formula & space group & case & lab value & functional & remark & result \\
\hline
oxygen ad-atom on a free-standing GaSe sheet one layer thick & - & - & - & DFT-HSE06 & the same atoms are lower as another defect; such values missed their lab check & E(0/1−) - E$_{VBM}$ 3.11 eV; E$_{CBM}$ - E(0/1−) -0.26 eV; (0/-1) charge transition level relative to the vacuum level -3.21 eV; E(1−/2−) - E$_{VBM}$ 3.19 eV; E$_{CBM}$ - E(1−/2−) -0.34 eV; (-1/-2) charge transition level relative to the vacuum level -3.12 eV \\
monoclinic hafnium oxide & P2$_1$/c & interstitial H atom neighboring the O self-interstitial, global-minimum configuration found for each charge state & - & DFT-HSE06 & not checked against measurements & E(1+/1−) - E$_{VBM}$ 2.06 eV; pressure coefficient of the (+1/-1) charge transition level with respect to the valence band edge 3 meV/GPa; d[E$_C$ − ε(+1/-1)]/dP -3 meV/GPa \\
CaF2 & Fm-3m & interstitial W & - & DD-RSH-CAM & a lower state may be missing; the guest may have taken a host atom's site; spin-orbit coupling matters here, and is left out; less sure for a partly filled d or f shell; an unsure finite-size correction; the carriers may be the host's own; a charge may not be stable; the host's gap may be too wide; this method missed its lab check & E(6+/5+) - E$_{VBM}$ 0.75 eV; E$_{CBM}$ - E(6+/5+) 12.59 eV \\
ZB gallium arsenide & - & substitutional Zn impurity at the Ga site & GaAs (F-43m): defect level above the valence band 31.4 meV (for Zn, acceptor, Ga site); GaAs (zincblende, F-43m): defect level above the valence band 0.031 eV (for Zn, acceptor, Ga site) & HSE06 + a hydrogenic model with r2SCAN's band mass & spin-orbit coupling matters here, and is left out; not checked against measurements & E(0/1−) - E$_{VBM}$ 0.03 eV; E$_{CBM}$ - E(0/1−) 1.33 eV \\